Calculated properties

When the reaction CH3* + H* → CH4(g) (recombinative desorption) at neighbouring atoms of two dimers in one row (Si-CH3 and Si-H) on otherwise hydrogen-covered silicon (001)-(2×1) surface (surface supercell of 2.36 nm²) is calculated with transition-state theory on ωB97M-V//r2SCAN+rVV10 (remark: r2SCAN+rVV10 missed its lab check on barriers; a state with two lone dangling bonds may have a lower, spin-polarized form), the decadic logarithm of the kinetic constant for passing over the barrier, k in s⁻¹, at 400 °C is -11.9, the decadic logarithm of the kinetic constant for passing over the barrier, k in s⁻¹, at 600 °C is -6.1, the decadic logarithm of the kinetic constant for passing over the barrier, k in s⁻¹, at 800 °C is -2.5 and the decadic logarithm of the kinetic constant for passing over the barrier, k in s⁻¹, at 1000 °C is 0.0. When gaseous AlBr3(NHMe2)⁺ (doublet, cation of: tribromo(dimethylamine)aluminium) is calculated with ωB97X-D3(BJ), the length of the shortest bond between central Al and ligand Br is 2.198 Å, the longest center-to-ligand Al–Br distance is 2.328 Å, the R_Al–N is 1.934 Å, the smallest Br–Al–Br valence angle is 77 degrees, the largest Br–Al–Br bond angle is 125 degrees and the smallest angle between Al–Br and Al–N bonds at the same Al atom is 107 degrees. When an O atom (bonded to 1 In, 1 Ga and 1 Zn; 2.78 Å from the defect) at an O vacancy holding one H (charge +1; as H on metal; the missing O was bonded to 2 Ga and 1 Zn; nearest metals Ga at 1.7 Å, Zn at 1.9 Å, Ga at 2.1 Å, Ga at 2.9 Å and In at 3.5 Å) in amorphous In-Ga-Zn oxide (In:Ga:Zn = 1:3:2) is calculated with r²SCAN (remark: not checked against measurements; a learned potential made the glass; without the cell's charged background, about 0.2 eV higher per unit of positive charge; with the core hole its sign may differ), the initial-state oxygen 1s core-electron binding energy minus its mean value in the film without defects is -0.20 eV and the O 1s binding energy shift in the initial-state approximation, relative to the same atom without the defect is -0.14 eV. We ran scalar-relativistic r2SCAN on a free pair of neutral cobalt and bismuth atoms (lowest electronic state found, classical scattering, repulsive part of the potential, vs. center-of-mass energy) (remark: not checked against measurements) and found that its momentum-transfer cross section at 100 eV is 4.76 Å², its momentum-transfer cross section at 300 eV is 3.05 Å², its momentum-transfer cross section at 1000 eV is 1.70 Å² and its momentum-transfer cross section at 3000 eV is 0.939 Å². We ran HSE06 on a B_O center in rhombohedral yttrium oxyfluoride (space group R3̄m, rhombohedral) (remark: this charge state isn't settled) and found that its r_min(B–O), charge state q = +5 is 1.36 Å, its Δr(B) from the lattice site, q = +5 is 1.05 Å, its r_min(B–O), charge state q = +3 is 1.40 Å, its Δr(B) from the lattice site, q = +3 is 1.10 Å, its r_min(B–O), charge state q = +1 is 1.45 Å and its Δr(B) from the lattice site, q = +1 is 0.65 Å. When the reaction Mg* + 2 Cl* + 2 C2H6(g) → Mg vacancy + Mg(C2H5)2(g) + 2 HCl(g) at a top Mg atom (originally bonded to 5 Cl) on MgCl₂ (101̄4) (cell area 1.56 nm²) is calculated with ωB97M-V//r2SCAN+rVV10 (remark: r2SCAN+rVV10 missed its lab check on which materials etch), the total reaction energy per atom removed is 8.28 eV. We ran rev-vdW-DF2 on CH₃NH₂ adsorbed on the Al/Ir termination of IrAl(110) (remark: this method missed its lab check) and found that its Ead (negative = bound) is -1.14 eV and its E_f [CH₄(g)/NH₃(g)/H₂(g) reference] is -0.10 eV. We ran r2SCAN+rVV10 on the SnSe₂(1L)/In₂S₃(1L) stack (polar In₂S₃, α-In₂Se₃ prototype) (1x1 on 1x1, misfit strain in the polar layer, difference between its polarization states, P toward SnSe₂ minus P away) (remark: not checked against measurements) and found that its ΔE is 0.61 meV/Å², its ESP step change (top-side vacuum minus bottom-side vacuum) is 3.244 V, its change in the SnSe₂ valence band edge measured from the polar layer's valence band edge is -1.609 eV and its change in the interlayer electrostatic potential offset (mean over SnSe₂ atoms minus mean over polar-layer atoms) is 1.590 V.